{"formula": "amorphous InGaZnO4 of low density (5.24 g/cm³)", "case": "O atom (neighbours Zn at 1.85 Å (which has 3 O), Ga at 1.90 Å (5 O), Ga at 1.95 Å (4 O); 3.53 Å from the defect) at an O vacancy (charge 0; the missing O was bonded to 1 In, 1 Ga and 1 Zn; nearest metals Ga at 1.5 Å, In at 1.9 Å, Zn at 3.0 Å, Zn at 3.4 Å and Zn at 3.7 Å), 1 eV broadening, energy scale calibrated to ZnO's measured peak", "xc": "LAK with a full core hole on r2SCAN geometries", "remark": "such values missed their lab check; a learned potential made the glass", "onset of the O K-edge absorption (where the cross-section reaches 0.25 Mb) [eV]": 532.03, "centroid of the O K-edge absorption (over 528 to 548 eV) [eV]": 538.66, "peak energy of the O K-edge absorption (1st of 4 peaks) [eV]": 534.1, "peak energy of the O K-edge absorption (2nd of 4 peaks) [eV]": 535.3, "peak energy of the O K-edge absorption (3rd of 4 peaks) [eV]": 538.1, "peak energy of the O K-edge absorption (4th of 4 peaks) [eV]": 544.4}